Calculated properties

1. GaAlPSb (R3m), (11-20) surface, 4.1 Å film: DFT-PBEsol E_surf 0.62 J m-2
2. monoclinic Ga₃AlN₃P (No. 8), (010) surface, 5.0 Å film: PET-OMat-S (machine-learned potential) E_surf 0.99 J m-2
3. SrCu2O3 (Pmmn), (100) surface, 6.0 Å film: DFT-PBE E_surf 0.79 J m-2
4. eta-Hf₃N₂, (112̄0) surface, 9.7 Å film: DFT-PBE E_surf 2.40 J m-2
5. rhombohedral bismuth antimonide (BiSb) (No. 160), (112̄0) surface, 11.1 Å film: WC (remark: doubtful: it includes the strain energy of another functional's geometry) E_surf 0.45 J m-2
6. orthorhombic Sr₃Fe₂O₅ (No. 71), (010) surface, 5.7 Å film: SevenNet-0 (machine-learned potential) E_surf 0.90 J m-2
7. rhombohedral ordered Ga₀.₅Al₁.₅O₃ (No. 148), (112̄0) surface, 4.8 Å film: PBE+D3(BJ) (remark: doubtful: it includes the strain energy of another functional's geometry) E_surf 1.90 J m-2
8. orthorhombic Fe₃CoPdNi (No. 38), (010) surface, 7.1 Å film: DFT (LDA) E_surf 2.77 J m-2
9. monoclinic SrHf₅ (No. 10), (110) surface, 8.3 Å film: PET-OMat-S (machine-learned potential) E_surf 1.04 J m-2
10. monoclinic GaAlS₃ (No. 12), (010) surface, 5.4 Å film: DFT-PBEsol (remark: doubtful: the cells may differ in a second way, such as a distortion that only some of them made, so their differences needn't come from the stated change) E_surf 0.26 J m-2
11. ilmenite-type magnesium titanium trioxide, (0001) surface, 4.7 Å film: DFT-r2SCAN E_surf 2.07 J m-2
12. chalcopyrite CdSiAs2 (I-42d), (110) surface, 6.3 Å film: DFT-r2SCAN (remark: doubtful: it includes the strain energy of another functional's geometry) E_surf 0.65 J m-2
13. AgSe (F-43m), (110) surface, 8.3 Å film: CHGNet 0.3.0 (machine-learned potential) E_surf 0.15 J m-2
14. wurtzite ZnTe (P63mc), (11-20) surface, 10.9 Å film: DFT-PBE E_surf 0.21 J m-2 [observed: ZnTe (F-43m): surface energy 0.56 J/m² ((110) face, fracture energy, fracture experiments)]
15. tetragonal tetrapalladium sulfide (Pd₄S) (No. 114), (100) surface, 5.1 Å film: SevenNet-l3i5 (machine-learned potential) E_surf 0.69 J m-2
16. monoclinic PtPd₂Hg (No. 12), (010) surface, 8.7 Å film: MACE-MPA-0 (machine-learned potential) E_surf 1.28 J m-2